First-principles data

Calculations on the K_i defect in ordered In0.25Al0.75P (No. 215) (an ordered alloy) with hybrid DFT (HSE06) (remark: this charge state isn't settled) yield a minimum K–P interatomic distance in charge state -1 of 2.76 Å.